Computed values

The reaction Hf(C2H5)2* + 2 Cl* → Hf vacancy + HfCl2(C2H5)2(g) at a top Hf atom (originally bonded to 4 O and 3 Cl) on chlorinated (-111)-oriented slab of monoclinic HfO2 with 9.2 × 10¹⁴ chlorine atoms per cm² (1.31 nm² cell) was studied in rev-vdW-DF2//r²SCAN+rVV10 (remark: not checked against measurements; includes the strain of a crowded layer; may include a rearrangement of the surface), where its energy to desorb the etch product equals 1.38 eV. The reaction AlBr2* + F* → Al vacancy + AlFBr2(g) at a top Al atom (originally bonded to 5 F) on non-crystalline AlF3 (1.39 nm² cell) was studied in r²SCAN+rVV10 (remark: not checked against measurements; one site of one small amorphous model), where its energy to desorb the etch product equals 3.94 eV. The reaction Al(NMe2)* + 2 F* → Al vacancy + AlF2(NMe2)(g) at a top Al atom (originally bonded to 2 O and 2 F) on amorphous Al2O3 (7.2 F nm⁻²) (1.11 nm² cell) was studied in ωB97M-V//r²SCAN+rVV10 (remark: not checked against measurements; one patch of a glass that a learned potential made; the surface is metastable, as it has a lower form), where its energy to desorb the etch product equals 3.10 eV.